Simulation summary

With r²SCAN, we obtain for Ir-193 Moessbauer spectrometry of MgIr₄B₄ [P4₂/n] an isomeric shift of iridium referred to Ir metal of 0.01 mm/s.